Calculated properties

Calculations on the Ru/o-Hf0.5Zr0.5O2/Ru stack in short circuit ((111)-oriented Pca2_1 film, (0001)-oriented metal) (6 cation planes thick, ordered alloy, hcp Ru strained to fit the film, abrupt single-domain model, polarization counted from cubic fluorite, with Zr in place of all the outermost cations at its top interface, polarized away from the top interface) with PBEsol with a finer k-mesh on r2SCAN+rVV10 geometries (remark: the same calculation in HSE06 missed its lab check) yield a conduction-band offset from the electrode Fermi level (P away from the interface) of 1.57 eV, an n-type SBH (polarization into the interface) of 1.73 eV, a depth of the valence-band maximum below the electrode Fermi level (P away from the interface) of 2.45 eV and a hole barrier Φh at the interface with positive bound polarization charge of 2.29 eV. Calculations on a polar o-phase (Pca21) Hf0.5Zr0.5O2 (111) layer between two grounded Pt (111) contacts (6 cation planes thick, ordered alloy, fcc Pt strained to fit the film, abrupt single-domain model, polarization counted from cubic fluorite, with 1/2 H added for each outermost cation at its top interface, polarized toward the top interface) with TASK on r2SCAN+rVV10 geometries (remark: the same calculation in HSE06 missed its lab check; an electrode reconstructed) yield a conduction-band offset from the electrode Fermi level (P away from the interface) of 2.86 eV, an n-type SBH (polarization into the interface) of 2.56 eV, a depth of the valence-band maximum below the electrode Fermi level (P away from the interface) of 2.46 eV and a hole barrier Φh at the interface with positive bound polarization charge of 2.76 eV. Calculations on a wurtzite AlN(0001) thin-film capacitor with its top and bottom Pt(111) electrodes shorted together (8 cation planes thick, fcc Pt strained to fit the film, abrupt single-domain model, with 1/3 N removed and 1/3 O added for each outermost cation at its top interface, polarized toward the top interface) with RPBE on r2SCAN+rVV10 geometries (remark: the same calculation in HSE06 missed its lab check; an electrode reconstructed) yield a conduction-band offset from the electrode Fermi level (P away from the interface) of 3.04 eV, an n-type SBH (polarization into the interface) of 2.29 eV, a depth of the valence-band maximum below the electrode Fermi level (P away from the interface) of 1.28 eV and a hole barrier Φh at the interface with positive bound polarization charge of 2.02 eV. With PBEsol on r2SCAN+rVV10 geometries, we obtain for a shorted capacitor of tetragonal (P4mm) BaTiO3 (001) between Pt(001) electrodes (17 cation planes thick, ending in BaO, fcc Pt strained to fit the film, abrupt single-domain model, with Ca in place of all the outermost cations at its top interface, polarized away from the top interface, reached by spontaneous reversal from the opposite polarity) (remark: the same calculation in HSE06 missed its lab check) a conduction-band offset from the electrode Fermi level (P away from the interface) of 0.77 eV, an n-type SBH (polarization into the interface) of 0.96 eV, a depth of the valence-band maximum below the electrode Fermi level (P away from the interface) of 1.06 eV and a hole barrier Φh at the interface with positive bound polarization charge of 0.87 eV. With LDA on r2SCAN+rVV10 geometries, we obtain for a shorted capacitor of wurtzite Al0.67Sc0.33N (0001) between Ti-ended TiN(111) electrodes (8 cation planes thick, ordered alloy with zigzag chains of the rarer cation, rock-salt TiN strained to fit the film, single domain, with Si in place of all the outermost cations at its top interface, polarized away from the top interface) (remark: the same calculation in HSE06 missed its lab check; the electrode is strained by up to 5.6%; an interface reacted; carriers spilled into the film in r2SCAN+rVV10, so barriers and fields reflect a pinned band edge, not the interface) a conduction-band offset from the electrode Fermi level (P away from the interface) of -0.47 eV, an n-type SBH (polarization into the interface) of 1.57 eV, a depth of the valence-band maximum below the electrode Fermi level (P away from the interface) of 3.46 eV and a hole barrier Φh at the interface with positive bound polarization charge of 1.41 eV. With PBEsol on r2SCAN+rVV10 geometries, we obtain for a ferroelectric Pca2_1 ZrO2(001) film sandwiched between Ti-terminated TiN(111) electrodes under short-circuit conditions (8 cation planes thick, rock-salt TiN strained to fit the film, abrupt single-domain model, polarization counted from cubic fluorite, with 1/2 O added and 1/2 H added for each outermost cation at its top interface, polarized away from the top interface) (remark: the same calculation in HSE06 missed its lab check; a band edge is near the Fermi level in r2SCAN+rVV10, so carriers may spill into the film; electrons in the film probably pin an interface's barrier) a conduction-band offset from the electrode Fermi level (P away from the interface) of 0.70 eV, an n-type SBH (polarization into the interface) of 0.22 eV, a depth of the valence-band maximum below the electrode Fermi level (P away from the interface) of 3.16 eV and a hole barrier Φh at the interface with positive bound polarization charge of 3.64 eV. With r2SCAN+rVV10, we obtain for the W/o-Hf0.5Zr0.5O2/W stack in short circuit ((001)-oriented Pca2_1 film, (110)-oriented metal) (8 cation planes thick, ordered alloy, bcc W strained to fit the film, abrupt single-domain model, polarization counted from cubic fluorite, with Mo in place of all the outermost cations and 1 O added for each outermost cation at its top interface, polarized toward the top interface) (remark: the same calculation in HSE06 missed its lab check) a conduction-band offset from the electrode Fermi level (P away from the interface) of 1.58 eV, an n-type SBH (polarization into the interface) of 2.22 eV, a depth of the valence-band maximum below the electrode Fermi level (P away from the interface) of 3.04 eV and a hole barrier Φh at the interface with positive bound polarization charge of 2.41 eV. With spin-polarized r2SCAN+rVV10 on geometries relaxed without spin, we obtain for the Mo/o-Hf0.5Zr0.5O2/Mo stack in short circuit ((001)-oriented Pca2_1 film, (110)-oriented metal) (8 cation planes thick, ordered alloy, bcc Mo strained to fit the film, abrupt single-domain model, polarization counted from cubic fluorite, with Mo in place of all the outermost cations and 1 O added for each outermost cation at its top interface, polarized away from the top interface) (remark: the same calculation in HSE06 missed its lab check; sensitive to spin; the film became distorted at an interface) a conduction-band offset from the electrode Fermi level (P away from the interface) of 2.88 eV, an n-type SBH (polarization into the interface) of 1.41 eV, a depth of the valence-band maximum below the electrode Fermi level (P away from the interface) of 1.74 eV and a hole barrier Φh at the interface with positive bound polarization charge of 3.21 eV. Calculations on ferroelectric t-PbZr0.5Ti0.5O3(001) (P4mm) between (001)-oriented chromium plates with no voltage across them (17 cation planes thick, ending in PbO, ordered alloy, bcc Cr strained to fit the film, abrupt single-domain model) with spin-polarized r2SCAN+rVV10 on geometries relaxed without spin (remark: the same calculation in HSE06 missed its lab check; sensitive to spin; a band edge is near the Fermi level in r2SCAN+rVV10, so carriers may spill into the film; electrons in the film probably pin an interface's barrier) yield a conduction-band offset from the electrode Fermi level (P away from the interface) of 0.24 eV, an n-type SBH (polarization into the interface) of 0.40 eV, a depth of the valence-band maximum below the electrode Fermi level (P away from the interface) of 2.56 eV and a hole barrier Φh at the interface with positive bound polarization charge of 2.41 eV. With PBEsol with a finer k-mesh on r2SCAN+rVV10 geometries, we obtain for a shorted capacitor of polar (Pca21) Hf0.5Zr0.5O2 (111) between Rh(111) electrodes (6 cation planes thick, ordered alloy, fcc Rh strained to fit the film, abrupt single-domain model, polarization counted from cubic fluorite, with 1/2 H added for each outermost cation at its top interface, polarized toward the top interface) (remark: the same calculation in HSE06 missed its lab check) a conduction-band offset from the electrode Fermi level (P away from the interface) of 1.80 eV, an n-type SBH (polarization into the interface) of 1.87 eV, a depth of the valence-band maximum below the electrode Fermi level (P away from the interface) of 2.22 eV and a hole barrier Φh at the interface with positive bound polarization charge of 2.15 eV. With TASK on r2SCAN+rVV10 geometries, we obtain for a P42/nmc-phase ZrO2(100) slab between two Ta-terminated TaN(111) contacts held at the same potential (film of 8 cation layers held to the polar phase's cell, pseudocubic indexing, 4-fold axis in-plane and aligned with the polar phase's long axis, rock-salt (B1) TaN in-plane strained to the film, abrupt, single domain) (remark: the same calculation in HSE06 missed its lab check; an electrode reconstructed) an interfacial EC − EF (top and bottom average) of 0.70 eV and an EF − E_VBM (mean of both interfaces) of 4.64 eV. Calculations on a short-circuited capacitor of tetragonal P4mm KNbO3(001) with Co-terminated CoAl(001) electrodes (film of 16 cation layers, bottom termination NbO2, top termination KO, CsCl-structure CoAl electrodes matched to the film lattice, ideal abrupt interfaces, single-domain, P directed away from the bottom interface) with HSE06 band edges on the r2SCAN+rVV10 line-up (remark: this method missed its lab check; carriers spilled into the film in r2SCAN+rVV10, so barriers and fields reflect a pinned band edge, not the interface) yield a conduction-band offset from the electrode Fermi level (P away from the interface) of 0.67 eV, an n-type SBH (polarization into the interface) of 0.05 eV, a depth of the valence-band maximum below the electrode Fermi level (P away from the interface) of 2.24 eV and a hole barrier Φh at the interface with positive bound polarization charge of 2.85 eV. With PBEsol on r2SCAN+rVV10 geometries, we obtain for ferroelectric t-PbTiO3(001) (P4mm) between (001)-oriented gold plates with no voltage across them (16 cation-containing layers, TiO2/PbO lower/upper terminations, face-centred cubic Au strained into registry with the film, atomically abrupt, monodomain, after spontaneous down-to-up polarization reversal) (remark: the same calculation in HSE06 missed its lab check; the electrode is strained by up to 5.7%) a conduction-band offset from the electrode Fermi level (P away from the interface) of 1.00 eV, an n-type SBH (polarization into the interface) of 0.35 eV, a depth of the valence-band maximum below the electrode Fermi level (P away from the interface) of 0.65 eV and a hole barrier Φh at the interface with positive bound polarization charge of 1.29 eV. With LDA on r2SCAN+rVV10 geometries, we obtain for ferroelectric t-PbZr0.5Ti0.5O3(001) (P4mm) between (001)-oriented rhodium plates with no voltage across them (16 cation planes thick, ending in (Zr,Ti)O2 below and PbO above, ordered alloy, fcc Rh strained to fit the film, single domain, polarized away from the top interface) (remark: the same calculation in HSE06 missed its lab check; the electrode is strained by up to 6.0%; an interface reacted) a conduction-band offset from the electrode Fermi level (P away from the interface) of 0.97 eV, an n-type SBH (polarization into the interface) of 0.54 eV, a depth of the valence-band maximum below the electrode Fermi level (P away from the interface) of 1.37 eV and a hole barrier Φh at the interface with positive bound polarization charge of 1.80 eV. With HSE06 band edges on the r2SCAN+rVV10 line-up, we obtain for (0001)-oriented wurtzite-type Zn0.67Mg0.33O between Zr-terminated ZrB2(0001) electrodes at zero bias (8 cation monolayers (ML), ordered zigzag-chain arrangement of the rarer cation, AlB2-type ZrB2 lattice-matched to the film by strain, one domain) (remark: this method missed its lab check; an interface reacted; sensitive to the k-mesh; carriers spilled into the film in r2SCAN+rVV10, so barriers and fields reflect a pinned band edge, not the interface) a conduction-band offset from the electrode Fermi level (P away from the interface) of -0.45 eV, an n-type SBH (polarization into the interface) of 0.53 eV, a depth of the valence-band maximum below the electrode Fermi level (P away from the interface) of 3.88 eV and a hole barrier Φh at the interface with positive bound polarization charge of 2.90 eV. With PBEsol with a finer k-mesh on r2SCAN+rVV10 geometries, we obtain for a ferroelectric Pca2_1 HfO2(001) film sandwiched between Ti-terminated TiN(111) electrodes under short-circuit conditions (8 cation planes thick, rock-salt TiN strained to fit the film, abrupt single-domain model, polarization counted from cubic fluorite, with 1/2 O removed and 1/2 N added for each outermost cation at its top interface, polarized away from the top interface) (remark: the same calculation in HSE06 missed its lab check) a conduction-band offset from the electrode Fermi level (P away from the interface) of 1.35 eV, an n-type SBH (polarization into the interface) of 1.09 eV, a depth of the valence-band maximum below the electrode Fermi level (P away from the interface) of 3.03 eV and a hole barrier Φh at the interface with positive bound polarization charge of 3.29 eV.